DFT results

According to DFT-LDA, the Mn3Sn(0001) surface (P63/mmc) (t_film = 4.3 Å) (remark: doubtful: it includes the strain energy of another functional's geometry) has a specific surface energy of 2.3 J/m^2.